First-principles data

InBiSb2Se2Te4 (space group #6); DFT (PBE); energy of mixing from BiSbSeTe2 and InSbSeTe2 in the Pm structure: 3.309 meV/atom